Task: estimate the r2SCAN+rVV10 result for nitrogen incorporated on the oxygen sublattice (NO) (2-fold site) in rhombohedral Fe$_{2}$BaB$_{2}$O$_{7}$ (space group R32) (substituted fraction x = 1/28) (remark: not the ground state).
Answer: substitution energy 4.6 eV

Task: estimate the DFT (r2SCAN) result for titanium incorporated on the indium sublattice (TiIn) in chalcopyrite InCuTe$_{2}$ (substituted fraction x = 1/10).
Answer: substitution energy -0.1 eV

Task: estimate the PET-OMat-S (machine-learned potential) result for cobalt incorporated on the titanium sublattice (CoTi) (site 2 of 2) in hexagonal Ti$_{4}$PbZnN$_{2}$ (space group P-6m2) (substituted fraction x = 1/16) (remark: doubtful: it includes the strain energy of another functional's geometry).
Answer: substitution energy 2.2 eV

Task: estimate the hybrid DFT (HSE06) result for nickel incorporated on the tantalum sublattice (NiTa) in alpha-Ta$_{2}$C (substituted fraction x = 1/18).
Answer: substitution energy 3.1 eV